Computed values

Formula; System; Theory; Remark; log₁₀ of the net reaction rate per surface site (s⁻¹) at 150 °C, side reactions ignored; log₁₀ of the net reaction rate per surface site (s⁻¹) at 250 °C, side reactions ignored; log₁₀ of the net reaction rate per surface site (s⁻¹) at 350 °C, side reactions ignored
non-crystalline SiO₂ with 4.1 surface OH groups per square nanometer; "reaction O-[C4H12NSi]* + Ru(dmpd)2 → O-Ru(dmpd)* + [C4H12NSi]dmpd (Ru(dmpd)2 = bis(2,4-dimethylpentadienyl)ruthenium) at a full inhibitor layer of bis(dimethylamino)dimethylsilane (bound by SiMe2(NMe2)2 + H* → SiC4H12N* + C2H7N; 2.1 per nm²), supercell area 1.45 nm², p_gas = 10 Pa"; transition-state theory on rev-vdW-DF2//r2SCAN+rVV10; "not checked against measurements; a higher saddle may lie on the way; a spectator ligand has slipped on or left its metal; one patch of a glass that a learned potential made; the slab has a lower form; with estimated vibrations"; -48.6; -39.6; -33.5